crystal & case & functional & remark & stable charge with the Fermi level at the VBM of monolayer WSe2 [e] & stable charge with the Fermi level at the CBM of monolayer WSe2 [e] \\
\hline
Se vacancy near the interface of amorphous Al2O3 on monolayer WSe2 & 1.6 Å into the monolayer WSe2 from interface 1 & r2SCAN+rVV10 & one site in one model; shallow levels aren't counted; includes a wider rearrangement of the stack & 0.00 & -1 \\